First-principles data

formula	symmetry	theory	result
Pb2AcInTe4	I-4m2	r2SCAN+rVV10	nearest neighbours (Pb–Te) 3.26 Å; nearest neighbours (Ac–Te) 3.30 Å; nearest neighbours (In–Te) 3.30 Å
TlDyP2Se6	P21	r2SCAN+rVV10	band centre from the valence band top (filled shells, Se 4p) -2.60 eV
V9Cu	Cmmm	r2SCAN	wavelength (dip in reflectance) 440 nm; reflectance (dip in reflectance) 50 %
Ni7Pt3	Pmm2	r2SCAN	resistivity times mean free path along worst axis 10.1 ×10⁻¹⁶ Ω m²; spin polarisation of current 36 %